dissociative electron attachment to gas-phase SbF yielding F⁻ and Sb was studied in r2SCAN-D4//ωB97X-D3(BJ) (remark: not checked against measurements), where its reaction threshold energy from thermochemistry at 0 K equals 0.92 eV.
Within RPBE//r2SCAN+rVV10, the reaction C5HF6O2* + H2 → Hhfac + H* at a full inhibitor layer of hexafluoroacetylacetone (enol) (bound by Hhfac → C5HO2F6* + ½ H2; 2.7 per nm²) on clean (111) facet of Cu (in-plane cell area 1.48 nm²) (remark: r2SCAN+rVV10 missed its lab check on layers' densities and losses) is found to have an energy change of reaction from isolated reactants to adsorbed products of -1.09 eV, a reaction energy between isolated reactants and isolated products of -1.96 eV, an overall energy change from isolated reactants to isolated products (with annealing of the surface) of -1.86 eV and a gaseous product desorption energy of -0.87 eV.
CH3C(O)2CC(CH)O/Ru(10-15) was studied in RPBE//rev-vdW-DF2 (remark: the same calculation in rev-vdW-DF2 missed its lab check), where its formation energy E_f with respect to gaseous CH4, H2O and H2 equals 7.53 eV.
Within LAK on r2SCAN geometries, an O atom (bonded to 3 In and 1 Ga; 3.81 Å from the defect) at an O vacancy (charge +2; the missing O was bonded to 3 In and 1 Zn; nearest metals In at 2.2 Å, In at 2.2 Å, In at 2.4 Å, Zn at 2.9 Å and In at 3.6 Å) in amorphous oxide with a metal composition of In:Ga:Zn = 2:1:1 (remark: such values missed their lab check; a learned potential made the glass; includes a lasting rearrangement of the glass) is found to have a nuclear quadrupole coupling constant C_Q of ¹⁷O of 2.39 MHz.
An O atom (bonded to 2 Ga and 1 Zn at 1.85 to 2.11 Å) in low-density amorphous InGaZnO4 (4.75 g/cm³) (pristine, quenched model 2) was studied in LAK on r2SCAN geometries (remark: such values missed their lab check; a learned potential made the glass), where its nuclear quadrupole coupling constant C_Q of ¹⁷O equals 4.86 MHz.
H(i)–Cl(O) in Cu2O (cuprous oxide) (space group Pn-3m, cubic) (most stable configuration of each charge state) was studied in HSEsol (remark: not checked against measurements), where its lowest principal value of the force dipole tensor at defect charge q = 0 (positive when it dilates the crystal) equals 3.8 eV, its intermediate principal elastic dipole component, charge 0 (sign convention: positive = expansive) equals 6.5 eV and its largest principal value of the elastic dipole tensor in charge state 0 (positive for lattice expansion) equals 9.4 eV.
An O atom (neighbours Ga at 1.84 Å (which has 4 O), Ga at 1.96 Å (3 O), Zn at 2.10 Å (4 O), Ga at 2.33 Å (5 O); 2.71 Å from the defect) at an O vacancy (charge +1; the missing O was bonded to 1 In and 2 Ga; nearest metals Ga at 1.7 Å, In at 2.7 Å, Ga at 2.9 Å, Ga at 3.0 Å and Zn at 3.1 Å) in amorphous In-Ga-Zn oxide (In:Ga:Zn = 1:2:1) was studied in HSE06 on r2SCAN geometries (remark: a learned potential made the glass; this form is never the stable one in HSE06), where its local s spin magnetization inside the PAW sphere equals 0.007 electrons and its spin-up minus spin-down p occupancy of the atom's PAW sphere equals 0.047 electrons.
The etch step (*N)2(*NH)Ti(NH2) + HCl(g) → (*N)2(*NH)TiCl + NH3(g) (HCl replacing NH2; Ti in place of the reacting Si atom) on β-Si3N4(0001) with 6.0 NH2 and 6.0 NH per nm² (1.50 nm² cell) was studied in r2SCAN+rVV10, where its slab valence band maximum (VBM) including surface states, relative to vacuum, before reaction equals -4.27 eV, its E_LUMO − E_vac of the slab before reaction equals -1.27 eV, its highest occupied energy level of the slab relative to vacuum after the reaction step and removal of any gaseous product equals -4.72 eV and its vacuum-aligned lowest unoccupied level of the product slab, free of gaseous products equals -1.93 eV.
gaseous SiF3Cl (name: chlorotrifluorosilane) was studied in r2SCAN-D4//ωB97X-D3(BJ) (remark: not checked against measurements), where its anion vertical detachment energy equals 2.71 eV.
an isolated pair of neutral Ti and Hg atoms (lowest electronic state found, relative to the separate atoms) was studied in scalar-relativistic ωB97M-V (remark: not checked against measurements), where its potential energy of interaction with the atoms 0.3 Å apart equals 9867.9 eV, its potential energy of interaction with the atoms 0.35 Å apart equals 6607.7 eV, its potential energy of interaction with the atoms 0.4 Å apart equals 4528.9 eV, its potential energy of interaction with the atoms 0.45 Å apart equals 3192.6 eV, its potential energy of interaction with the atoms 0.5 Å apart equals 2318.0 eV and its potential energy of interaction with the atoms 0.6 Å apart equals 1296.1 eV.
SiH3SiH2* → SiH3* + SiH2* over Ni-terminated δ-Ni2Si (100) (b < a < c) was studied in harmonic transition-state theory on rev-vdW-DF2 (remark: this method missed its lab check on barriers; the barrier may be too low, as DFT didn't follow the whole path), where its log10 of the reverse rate constant in s⁻¹ at 300 °C, per site at unit coverages equals 6.7.
tetragonal (P42/nmc) HfO2 with Ca on 3.12% of the cation sites and compensating vacancies on 1.56% of the O sites (clamped to the polar phase's (111) plane at 0% biaxial strain, in its own lowest orientation, one quasi-random Hf31CaO63 cell) was studied in r2SCAN+rVV10 (remark: not checked against measurements; the tetragonal cell is distorted, and is tetragonal only on average), where its average ion-clamped dielectric constant ε_∞ equals 4.69.
the solution-phase reaction HF + GeF3(SnH3) → GeF4 + SnH4 (solvent: water) (un-ionized molecules at 1 M in pure water, without explicit solvation) was studied in ωB97M-V/SMD//B3LYP-D4 (remark: checked against only a few measurements; the continuum hydrates HF too weakly), where its free energy of reaction ΔG_r (T = 25 °C) equals 54.8 kJ/mol and its reaction electronic energy equals 65.4 kJ/mol.
H(i) in Si (silicon) (spin magnetic moments of 1 and 0 μB in charge states 0 and -1, respectively, metastable in charge state 0) was studied in HISS (remark: one charge is never the lowest (negative U); such values missed their lab check), where its photoluminescence linewidth at 0 K for recombination of a conduction-band electron with the defect in charge state 0 equals 0.16 eV and its emission linewidth at 0 K for hole capture by the -1 charge state equals 0.14 eV.
Pt(Mo) in α-molybdenum disilicide (space group I4/mmm, tetragonal) was studied in GGA-PBEsol (remark: not checked against measurements), where its trace of the relaxation volume tensor equals 2.5 Å3, its slope of the defect formation energy versus biaxial strain in the (001) plane (tensile positive) equals -100 meV/% and its formation energy change per unit tensile strain under [100] uniaxial stress equals -37 meV/%.
A full inhibitor layer of 1,2,4-triazole (bound by triazole → C2H3N3*) on clean (110) facet of W (1.48 nm² periodic slab, molecular surface concentration 2.7 nm⁻²) was studied in r2SCAN+rVV10 (remark: sensitive to the site), where its work function equals 3.46 eV.
Within harmonic transition-state theory on r2SCAN+rVV10//rev-vdW-DF2, SiI3OC(CH3)(CHC(CH3)(O))_ads → acac_ads + SiI3_ads on PtSi(011) (Si termination, b < a < c) (acac: acetylacetonate) (remark: the same calculation in rev-vdW-DF2 missed its lab check on barriers; a pose with a barely broken bond is lower; only an estimate, as no saddle converged) is found to have a log10 of the reverse rate constant in s⁻¹ at 300 °C, per site at unit coverages of -1.6.
Within HSE06 hybrid DFT, a Si dangling bond with two Ge back bonds and one O back bond near the interface between a HfO2/SiO2 stack and Si0.75Ge0.25(001) strained to the Si lattice constant (0.4 Å into the Si0.75Ge0.25 from interface 4, the lower (001) face of Si0.75Ge0.25 against SiO2, total charge +1, reaction: Si-H + H in a bond of the channel → bare Si + H2) (remark: one path at one site in one model; this method missed its lab check) is found to have an initial-state energy relative to an isolated neutral dangling bond, gas-phase H2 and a hole at the valence-band maximum of Si0.75Ge0.25 of -0.49 eV, an activated-complex energy relative to an isolated uncharged dangling bond, H2 in vacuum and a hole at the Si0.75Ge0.25 valence-band top of 0.76 eV and a final-state energy relative to the isolated neutral dangling bond, gas-phase H2 and a hole at the Si0.75Ge0.25 VBM of -0.07 eV.
Within HISS, O vacancy in amorphous In–Ga–Zn–O with a cation ratio In:Ga:Zn of 5:1:3 (remark: a learned potential made the glass; not checked against measurements) is found to have a SD across samples of the long-range migration barrier (from the deepest site), charge +2 of 0.21 eV.
Within harmonic transition-state theory on rev-vdW-DF2, *HN(CH3)2 → *CH3NHCH2 + *H over Ir(111) (remark: this method missed its lab check on barriers) is found to have a log10(k_1/s⁻¹), forward step, T = 200 °C of 5.7, a log10(k_1/s⁻¹), forward step, T = 300 °C of 6.9, a log10(k_1/s⁻¹), forward step, T = 400 °C of 7.8, a log10 of the reverse rate constant in s⁻¹ at 300 °C, per site at unit coverages of 4.1 and a log10 of the probability of reaction per surface impingement from the gas at 300 °C of 0.0.
the gas-phase dissociation IrCl3(NH2)⁻ → IrCl3 + NH2⁻ was studied in ωB97M-V//ωB97X-D3(BJ) (remark: not checked against measurements; a ground state's spin is unsure), where its dissociation energy at 0 K equals 5.83 eV.
Mg(Al)–C(Al) in alpha-alumina (charge 0, atom: C with 3 O at 1.28 to 1.32 Å, part of the defect) was studied in r2SCAN meta-GGA, where its ground-state Bader charge of C equals 2.32 e.
A loss peak (mostly the Si-H stretch of SiH bonded to three C; the higher in wavenumber of 2 such) in the infrared difference spectrum (after less before, reacting groups only, field normal to the surface, 20 cm-1 line width) of the step SiH4(g) → SiH3* + H* (at two bonded surface atoms (bare Si and bare C)) on otherwise H-terminated 4H-SiC(11-20) (1.1 nm² per periodic cell) was studied in r2SCAN+rVV10 (remark: not checked against measurements; the product may have lower forms), where its IR band strength lost per cell, taken as that of one line with the same peak amplitude equals 9.8 km/mol.
gaseous Ge(O)Me (name: methyloxogermanium) was studied in CCSD(T)//ωB97X-D3(BJ) (remark: not checked against measurements), where its ionization energy without geometry relaxation equals 8.94 eV, its first adiabatic ionization energy equals 7.97 eV, its vertical electron affinity equals 1.88 eV, its EA (adiabatic) equals 2.13 eV and its anion vertical detachment energy equals 2.23 eV.